First-principles data

Hf₂ZrCN₂ (space group I4/mmm, #139), biaxial ε∥ = -1.6%, (001) plane by DFT (PBE) → cell length a 3.193 Å, lattice constant c 13.96 Å, density ρ 11.39 g cm⁻³, mean NN distance 2.260 Å, smallest first-neighbour distance of carbon 2.258 Å, distance from carbon to the furthest atom in its first coordination sphere 2.273 Å